Calculated properties

| Formula | Space group | Theory | Remark | Result |
|---|---|---|---|---|
| SnHgCu2Te2S2 | C2 | r2SCAN+rVV10 | - | imaginary part of the interband dielectric function at 0.5 eV 3.9; imaginary part of the interband dielectric function at 0.75 eV 4.4; imaginary part of the interband dielectric function at 1 eV 5.0; imaginary part of the interband dielectric function at 1.25 eV 7.9; imaginary part of the interband dielectric function at 1.5 eV 10; imaginary part of the interband dielectric function at 2 eV 7.2 |
| Sn2Zn2SbP3 | C2 | r2SCAN with spin–orbit coupling | - | spin-orbit splitting energy Δ0 of the valence band 0.24 eV; spin splitting of the valence band 13 meV; VB spin-splitting coefficient α 0.89 eV Å; energy separation of the spin-split conduction bands 5 meV; conduction-band spin-splitting constant α 0.50 eV Å |
| Pt5Mg2Sb | Pbam | r2SCAN | - | maximum ρλ over the transport axes 19.3 ×10⁻¹⁶ Ω m² |
| Ca2MnPt4Si3 | P-4m2 | r2SCAN | - | net magnetic moment μ 0.00 μB per atom |
| CsSmMo2O8 | P-3m1 | HSE06 | 4f levels left out | computed Eg^dir 5.59 eV |
| InNdBa2S5 | Cmc2_1 | r2SCAN+rVV10 shifted to the HSE06 gap | 4f levels left out | computed E_onset − Eg 0.14 eV; absorption threshold for vertical transitions at α = 10 μm⁻¹ 3.70 eV; direct absorption coefficient at 589 nm 0.00 per μm; photovoltaic efficiency limit of a 0.5 μm film from direct optical transitions 8.7 % |
| MgZr9In2 | P4/mmm | r2SCAN | - | DOS at the Fermi level 0.92 per eV per atom |
| ZnNiGeO4 | P4122 | r2SCAN+U | - | mh* (ab plane) 7.0 m_0; c-axis hole effective mass 2.8 m_0 |
| C5H12ClNO | P2_1/c | r2SCAN+rVV10 | - | minimum hydrogen–oxygen bond distance d_min 0.98 Å; minimum hydrogen–nitrogen bond distance d_min 1.03 Å; minimum carbon–hydrogen bond distance d_min 1.09 Å; minimum hydrogen–chlorine bond distance d_min 2.13 Å |
| MgGaCrO4 | P4122 | r2SCAN+U | - | electron effective mass 0.67 m_0 |
| Ca3Si2P4 | P21/c | r2SCAN with spin–orbit coupling | - | spin splitting of the valence band 0.00 meV; VB spin-splitting coefficient α 0.00 eV Å; energy separation of the spin-split conduction bands 0.00 meV; conduction-band spin-splitting constant α 0.00 eV Å |
| Zn2Eu3Sb3O14 | R-3m | r2SCAN | - | number of 5d electrons per europium atom in filled states 1.1; band center ε_5d − E_VBM of occupied Eu states -3.04 eV; number of 4f electrons per europium atom in filled states 6.2; band center ε_4f − E_VBM of occupied Eu states -1.02 eV; number of 3d electrons per zinc atom in filled states 9.9; band center ε_3d − E_VBM of occupied Zn states -4.64 eV |